First-principles data

Task: estimate the r2SCAN meta-GGA result for tetragonal LuMn₂Ge₂ (I4/mmm, No. 139).
Answer: interband ε2 (0.5 eV) 47, interband ε2 (0.75 eV) 26, interband ε2 (1 eV) 26, interband ε2 (1.25 eV) 22, interband ε2 (1.5 eV) 22 and interband ε2 (2 eV) 16

Q: What does r2SCAN meta-GGA give for LiZnGe (P-6m2)?
A: The interband ε2 (0.5 eV) is 18, the interband ε2 (0.75 eV) is 21, the interband ε2 (1 eV) is 11, the interband ε2 (1.25 eV) is 6.8, the interband ε2 (1.5 eV) is 7.1 and the interband ε2 (2 eV) is 28.